Computed values

| Formula | Space group | System | Theory | Remark | Result |
|---|---|---|---|---|---|
| reaction RuCp(CO)* → Ru(CO)* + (Cp)* on Ru(0001) | - | - | harmonic transition-state theory on RPBE//rev-vdW-DF2 | close to its periodic image, so may depend on the cell's size; DFT didn't follow the whole path | log10 of the forward rate constant in s⁻¹ (200 °C) -1.8; log10 of the forward rate constant in s⁻¹ (300 °C) 0.7; log10 of the forward rate constant in s⁻¹ (400 °C) 2.4; log10 of the backward rate constant in s⁻¹ (300 °C, per site at unit coverages) 4.7 |
| an isolated pair of neutral Te and Au atoms | - | lowest electronic state found, the interaction energy over the bare nuclei's repulsion | scalar-relativistic r²SCAN | not checked against measurements | screening function (1.5 Å apart) 0.000892; screening function (1.6 Å apart) 0.000580; screening function (1.8 Å apart) 0.000203; screening function (2 Å apart) 1.54e-05; screening function (2.2 Å apart) -7.11e-05; screening function (2.4 Å apart) -0.000104 |
| InTaSe<sub>2</sub> | P-6m2 | r2SCAN-relaxed structure | LAK | the lattice has imaginary phonons at 295 K in one or more functionals | product ρλ of resistivity and mean free path (constant mean free path, along a) 18.4 ×10⁻¹⁶ Ω m²; product ρλ of resistivity and mean free path (constant mean free path, along c) 36.1 ×10⁻¹⁶ Ω m²; product ρλ of resistivity and mean free path (constant mean free path, from the conductivity's mean over directions) 22.0 ×10⁻¹⁶ Ω m² |
| bare Cu(111) | - | reaction Ru(EtCp)2 → C14H17Ru* + H* (by C-H scission; Ru(EtCp)2 = bis(ethylcyclopentadienyl)ruthenium) at a full inhibitor layer of methanesulfonic acid (bound by MeSO3H → CH3SO3* + ½ H2; 5.4 per nm²), less one molecule per cell,, 1.48 nm² cell, gas at 10 Pa | transition-state theory on r²SCAN+rVV10 | not checked against measurements; the inhibitors move aside, over an unknown barrier; the reference layer relaxed to a lower form; with estimated vibrations | Arrhenius activation energy of the reaction from the adsorbed state (250 °C) 1.57 eV; log10 of the prefactor of the reaction from the adsorbed state in s⁻¹ (250 °C) 13.9; log10 of the rate constant of the reaction from the adsorbed state in s⁻¹ (250 °C) -1.2; log10 of the reverse rate constant in s⁻¹ (250 °C) 6.9; log10 of the reaction probability per collision (250 °C) -12.5 |
| free-standing (010) slab of monoclinic (P21/c) Hf<sub>0.5</sub>Zr<sub>0.5</sub>O<sub>2</sub> with 6 cation layers | - | alternating Hf/Zr layers, 2 substitution(s) of 2 F for one O per 27 Å² cell on each side | r²SCAN+rVV10 | not checked against measurements | mean cation Bader charge in cation layer 1 (counted from the surface, mean of both faces) 2.75 e; mean cation Bader charge in cation layer 2 (counted from the surface, mean of both faces) 2.66 e; mean cation Bader charge in cation layer 3 (counted from the surface, mean of both faces) 2.66 e |
| rutile TiO<sub>2</sub> with 2 Al_Ti and 1 V_O per 8-f.u. cell | - | lowest arrangement found, (101) film strained 50% of the way to the lattice of IrO2, space group P1, the ideal rutile cell's axes, single domain at 0 K and fixed strain | r²SCAN+rVV10 with PBEsol's Born charges and ε∞ | this method missed its lab check; undoped rutile TiO2 comes out much too soft | mean static permittivity 42.6; static permittivity normal to the film 59.5; static permittivity along a 30.1; static permittivity along b 29.2; static permittivity along c 68.4 |
| InGaZnO<sub>4</sub> quenched into the amorphous state at 270 K ps⁻¹ | - | Zn atom (bonded to 4 O; 2.57 Å from the defect) at interstitial H (charge -1; as H on metal; nearest metals Zn at 1.7 Å, In at 1.9 Å, Zn at 2.6 Å, Ga at 2.8 Å and Ga at 3.0 Å) | DFT-r2SCAN | such values missed their lab check; a learned potential made the glass; usually not the lowest form at this charge; the sign means little, as η is near 1 | quadrupole coupling C_Q of ⁶⁷Zn 16.2 MHz; field-gradient asymmetry η 0.92 |
| gaseous WSCl | - | name: chlorosulfidotungsten | B2GP-PLYP-D3(BJ)//ωB97X-D3(BJ) | not checked against measurements | vertical electron affinity 1.98 eV |
| In dangling bond (backed by two As and one O) with Si in place of the In near the interface of HfO2 on In-terminated InAs(001) | - | 0.2 Å inside InAs from interface 1, the cation-terminated top InAs (001) surface capped by HfO<sub>2</sub> | DFT-r2SCAN | one site in one model; not checked against measurements | passivation reaction energy (negative if exothermic) exchanging atoms with Si and tetragonal In (Fermi level at mid-gap of InAs) 0.14 eV |
| Te-doped 4H-SiC (P6₃mc, 1.0×10²¹ cm⁻³, 2.08% of C sites substituted) | - | periodic array of neutral dopants, site beside 4 Si (hexagonal), at the undoped r2SCAN lattice, site symmetry m, no spin-orbit coupling | HSE06 on r²SCAN geometries | not checked against measurements; another form is close in energy, and other methods may prefer it | shift of the valence band edge on doping (aligned at the host's cores) 0.115 eV; spectral weight kept by the valence band edge 79 %; share of the valence band edge on Te 12 % |
| bare AlN(10-10) | - | band of the rock of CH3 bonded to N (the 2nd highest in wavenumber of 4 such; one mode per cell) at the reacting site after the step SiMe3(NMe2) → SiMe3* + NMe2*, 0.9 nm² per periodic cell | DFT-PBEsol | not checked against measurements; the product may have lower forms; rough, from few k-points | infrared intensity (per cell, summed over both in-plane directions) 0.0 km/mol |
| a free-standing (011) film of 8 cation layers cut from polar orthorhombic (Pca21) ZrO2 | - | polar axis c, with 3 × (O replaced by NH) on each face per 38 Å² cell | HSE06 on r²SCAN+rVV10 geometries | not checked against measurements; includes the effect of the field from its faces' net charge; it may have no barrier to the lower form; rough, as the bare film leaves this phase; only metastable | energy change from the bare film (per O replaced by NH, taking up NH3 and giving off H2O, negative if favorable) 1.265 eV |
| N2 adsorbed on hydroxylated monoclinic HfO2(-111), with 2.3 terminal OH and 2.3 bridging OH per nm² | - | coverage 0.76 per nm², intact | ωB97M-V//r²SCAN+rVV10 | not checked against measurements | adsorption energy (negative if bound) -0.38 eV |
| P substituting for Al at the coincidence interface of Al-terminated θ-CuAl2(001) with two sheets of graphene | - | one solute atom per 1.08 nm², matched at 3:20 surface cells, rotated by 15°, graphene strained by 3.5% and -0.4% | RPBE+D4 | the same calculation in r2SCAN missed its lab check; an idealized interface, with no sites tried inside the graphene | Rice-Wang change in the work of separation per solute atom (negative if embrittling) (solute on the CuAl2 fracture surface) 0.00 eV |
| diamond cubic silicon | - | Zr interstitial defect (Zr<sub>i</sub>), charge +2, spin 1, about C3v symmetry, nucleus: Si with 4 Si at 2.33 to 2.36 Å, 4.85 Å from the atom with the most spin, mean of 3 alike | DD-PBE0 on HSE06 geometries | - | net spin on the atom (in its Voronoi cell) 0.014 electrons |
| CaTiO<sub>3</sub> (perovskite, 8 f.u.) with Al-for-Ti substitution (×1) and interstitial H (×1) | - | stress-free P1 structure, lowest-energy arrangement identified | DD-PBE0 on r²SCAN+rVV10 geometries | not checked against measurements | calculated band gap 4.0 eV |
| the reaction AlCl3I* → AlCl3* + I* on Al-terminated θ-CuAl2(001) | - | - | r²SCAN+rVV10//rev-vdW-DF2 | the same calculation in rev-vdW-DF2 missed its lab check; the top lies below the separated reactants or products | activation barrier from the adsorbed reactant -0.01 eV |
| layer of (100)-oriented o-HfO<sub>2</sub> with an amorphous Al<sub>2</sub>O<sub>3</sub> underlayer | - | Al atom (bonded to 6 O at 1.88 to 2.15 Å; 4.5 Å into the amorphous Al2O3 from the interface) in a stack | PBEsol ΔSCF on HSE06 geometries | atoms' shifts narrowly missed their lab check; one small model of the interface; the frozen core made Al's shifts 12% off in test molecules | core-level Al 2p binding-energy shift (relative to the mean line inside the amorphous Al2O3) 0.45 eV; initial-state part of the Al 2p shift (relative to the mean line inside the amorphous Al2O3) 0.52 eV; final-state (screening) part of the Al 2p shift (relative to the mean line inside the amorphous Al2O3) -0.07 eV |
| CH<sub>3</sub>CHCH on Si-terminated Mo<sub>5</sub>Si<sub>3</sub>(110) | - | - | r²SCAN+rVV10//rev-vdW-DF2 | the same calculation in rev-vdW-DF2 missed its lab check | formation energy (against CH4(g) and H2(g)) 2.37 eV |
| solid Zr2(dmap)2(OiPr)6 | - | ordered representation of a disordered molecular crystal, in space group P-1, primitive cell containing 2 formula units | rev-vdW-DF2 | - | density 1.338 g/cm³ |
| wurtzite-type GaN with zinc substituted on 16.7% and zirconium on 16.7% of the cation sites | - | (0001) film, biaxial strain ε = +2%, one quasi-random cation arrangement in a Ga<sub>32</sub>Zn<sub>8</sub>Zr<sub>8</sub>N<sub>48</sub> cell | DFT (LDA) | not checked against measurements | longitudinal sound speed along c at open circuit 6.74 km/s |
| hexagonal gallium(III) nitride | - | F-vacancy pair (F<sub>N</sub>–V<sub>Ga</sub>), charge +1, spin 1, about Cs symmetry, nucleus: Ga with 4 N at 1.92 to 1.95 Å, 1.92 Å from the atom with the most spin, mean of 2 alike | DFT-HSE06 | the ground state is unsure; the isotropic part lacks core polarization | isotropic ⁶⁹Ga hyperfine coupling a -52.2 MHz; axial ⁶⁹Ga hyperfine coupling b (A∥ = a + 2b) -0.45 MHz |
| Sc_Al–O_N pair at the 180° (10-10) domain wall in wurtzite AlN | - | inversion domain boundary of zigzag IDB* type, charge state +1, defect occupying (0.333, 0.667, 0) and (-0.333, 0.333, 0) in paraelectric-cell coordinates, wall area per defect 93 Å², wall advancing as a flat plane | r²SCAN+rVV10 | not checked against measurements; uncorrected for its images' field, which can attract the wall | highest overall climb for the wall to pass the defect (easier direction) 3.316 eV; highest overall climb for the wall to pass the defect (harder direction) 3.352 eV |
| In in place of one Ir atom in the top plane of the stepped Ir(211) surface | - | - | BEEF-vdW on rescaled rev-vdW-DF2 geometries | the same calculation in rev-vdW-DF2 missed its lab check on pure metals | substitution energy (In taken from gaseous InH3 minus 3/2 H2, Ir returned to solid Ir) -3.86 eV; segregation energy (from the like site 4.6 Å deep, negative if this site is favored) -2.65 eV |